{"compound": "CoMn3Sc2", "space_group": "C2/m", "method": "DFT-r2SCAN", "site moments (Sc) [μB]": -0.29, "site moments (Co) [μB]": 0.56}
{"compound": "Mg3Sc4Th", "space_group": "P4/mmm", "method": "DFT-r2SCAN", "reflectance (450 nm) [%]": 64, "reflectance (550 nm) [%]": 62, "reflectance (633 nm) [%]": 61, "reflectance (650 nm) [%]": 61}
{"compound": "GaZnMg", "space_group": "Amm2", "method": "DFT-r2SCAN", "reflectance (450 nm) [%]": 73, "reflectance (550 nm) [%]": 67, "reflectance (633 nm) [%]": 65, "reflectance (650 nm) [%]": 68}
{"compound": "FeV(P2O7)2", "space_group": "P1", "method": "DFT-HSE06", "theoretical least direct gap [eV]": 2.34}
{"compound": "Ba2InTeO6", "space_group": "Fm-3m", "method": "DFT-r2SCAN", "interband ε2 (3 eV)": 0.37, "interband ε2 (5 eV)": 0.91}
{"compound": "Ga4Se3", "space_group": "Pnnm", "method": "DFT-r2SCAN", "mean Bader charge (Ga) [e]": 0.62, "mean Bader charge (Se) [e]": -0.83}
{"compound": "Rb2Cu2ZrTe4", "space_group": "C222", "method": "r2SCAN+rVV10", "elastic constant (C44) [GPa]": 15.0, "elastic constant (C55) [GPa]": 20.3, "elastic constant (C66) [GPa]": 15.3}
{"compound": "ZnAl2S4", "space_group": "Pm", "method": "DFT-r2SCAN", "mean Bader basin volume (Zn) [Å³]": 13.0, "mean Bader basin volume (Al) [Å³]": 5.3, "mean Bader basin volume (S) [Å³]": 30.7}
{"compound": "Ti6Ta2Mo", "space_group": "P-3", "method": "DFT-r2SCAN", "electrons per atom (filled shells, Ti 3d)": 2.9, "band centre from the Fermi level (filled shells, Ti 3d) [eV]": -1.50, "electrons per atom (filled shells, Ta 5d)": 4.3, "band centre from the Fermi level (filled shells, Ta 5d) [eV]": -1.82, "electrons per atom (filled shells, Mo 4d)": 5.5, "band centre from the Fermi level (filled shells, Mo 4d) [eV]": -1.93}
{"compound": "cesium neodymium tetraphosphate", "space_group": "P21", "method": "DFT-HSE06", "remark": "4f levels left out", "theoretical band gap [eV]": 7.2}
{"compound": "Nb3UO10", "space_group": "Fddd", "method": "r2SCAN+U", "distance to the next valence band of its spin [eV]": 0.00, "distance to the valence top of the other spin [eV]": 1.45}
{"compound": "C17H20ClN", "space_group": "P21", "method": "r2SCAN+rVV10", "nearest neighbours (C–H) [Å]": 1.08, "nearest neighbours (C–C) [Å]": 1.39, "nearest neighbours (C–N) [Å]": 1.45, "nearest neighbours (C–Cl) [Å]": 1.83}